Computed values

| compound | space group | case | functional | remark | result |
|---|---|---|---|---|---|
| triclinic In2ZnTe3Se | P1 | substitutional F on the Se site | r2SCAN+rVV10 with HSE06 band edges | - | transition level above valence band (+1/-1) 0.86 eV; transition level below conduction band (+1/-1) 0.78 eV |
| Ra2SrSe3 | P-3m1 | Sr vacancy | r2SCAN+rVV10 with HSE06 band edges | - | transition level above valence band (-1/-2) 1.10 eV; transition level below conduction band (-1/-2) 1.86 eV |
| rhombohedral TeSe2 | R-3m | Li at an interstitial site | HSE06 | - | transition level above valence band (+1/0) 0.41 eV; transition level below conduction band (+1/0) 0.00 eV |
| monoclinic copper germanium sulfide | - | substitutional Gd on the Cu site, site 4a: 0 0.08 0 | r2SCAN with HSE06 band edges | further charges may be stable; 4f levels left out | transition level above valence band (+2/0) 0.76 eV; transition level below conduction band (+2/0) 0.44 eV |